Computed values

formula; space group; system; theory; remark; result
monoclinic Sn2CuNi8Sb; Cm; neutral Cu vacancy (VCu), 48-atom supercell; HSE; -; density of states within about 0.4 eV of the Fermi level 0.434 states/eV per atom
HfGa2-type Al2Ti; -; Ti-site Ni (NiTi), sublattice concentration 1/8; HSEsol; -; density of states within about 0.4 eV of the Fermi level 0.315 states/eV per atom
trigonal Sn3Ni2IrLa3; P31m; neutral Sn vacancy (VSn), 27-atom supercell; HSE; -; density of states within about 0.4 eV of the Fermi level 0.385 states/eV per atom
orthorhombic Al8NiTa2Ti; Fmmm; -; GGA-PBEsol; -; density of states within about 0.4 eV of the Fermi level 0.494 states/eV per atom
Pd2Cu3; C2/m; Ni substituting for Pd, 1 in 12; GGA-PBEsol; -; density of states within about 0.4 eV of the Fermi level 0.510 states/eV per atom
tetragonal CuRh; P4/nmm; neutral Cu antisite on the Rh site (CuRh), 32-atom supercell; HSE; -; density of states within about 0.4 eV of the Fermi level 0.573 states/eV per atom
PtNiCu2Al6; P3m1; neutral Cu vacancy (next to 8 Al and 3 Pt), 30-atom cell; r²SCAN; -; density of states within about 0.4 eV of the Fermi level 0.197 states/eV per atom
tetragonal Ir4MnY2Si3; P-4m2; Y-site Sc (ScY), sublattice concentration 1/8; HSE; "not the ground state; doubtful: the cells may differ in a second way, such as a distortion that only some of them made, so their differences needn't come from the stated change"; "density of states within about 0.4 eV of the Fermi level 0.310 states/eV per atom; spin polarisation near the Fermi level 5.85 %; net spin moment of the cell 17.01 μB; largest spin moment on one atom 4.120 μB"